crystal & space group & case & theory & result \\
\hline
Ag$_{6}$Mg$_{3}$Ge$_{4}$O$_{12}$ & C2/m & - & r2SCAN & net moment 0.00 μB/atom \\
LiThAgAsP & P3m1 & spin-restricted & HSEsol & computed least direct gap 1.76 eV; density 7.22 g/cm³ \\
Cs$_{2}$PbTe$_{4}$ & Pnma & - & r²SCAN+rVV10 & energy of formation -0.75 eV/atom \\
metaboric acid & Cc & - & r2SCAN & bulk modulus 74 GPa \\